DFT results

We ran PW6B95-D3(BJ)//ωB97X-D3(BJ) on the vapor-phase ligand metathesis of B(CH2CH3)2(CH3) with Zn(C2H5)2 giving B(CH2CH3)3 and Zn(C2H5)(CH3) (remark: not checked against measurements) and found that its transition-state enthalpy at 298 K (relative to the separated reactants, singlet path, step 1 of 2) is 12.1 kJ/mol.
When Sn on Zr's site in monoclinic ZrO2 (space group P21/c) (net spin 0 μB at charge 0 and 1 μB at charge -1) is calculated with HSE06 (remark: one charge is never the lowest (negative U)), the transition level above valence band (0/-1) is 4.63 eV and the transition level below conduction band (0/-1) is 0.66 eV.
When an O atom (neighbours Ga at 1.82 Å (which has 4 O), In at 2.07 Å (5 O), In at 2.19 Å (6 O)) in amorphous multicomponent oxide with In, Ga and Zn cations in a mole ratio of 5:1:3 (quenched structure 5, no defects, broadening of 1 eV, energy axis shifted so the ZnO peak matches experiment) is calculated with LAK with a full core hole on r²SCAN geometries (remark: not checked against measurements; a learned potential made the glass), the peak cross-section of the O K-edge absorption (1st of 4 peaks) is 0.88 Mb, the peak cross-section of the O K-edge absorption (2nd of 4 peaks) is 0.85 Mb, the peak cross-section of the O K-edge absorption (3rd of 4 peaks) is 0.53 Mb and the peak cross-section of the O K-edge absorption (4th of 4 peaks) is 0.47 Mb.
We ran B2GP-PLYP-D3(BJ)//ωB97X-D3(BJ) on the gas-phase dissociation Zr(OMe)4(PH3) → Zr(OMe)4 + PH3 (remark: not checked against measurements) and found that its bond dissociation energy at 0 K is 0.16 eV.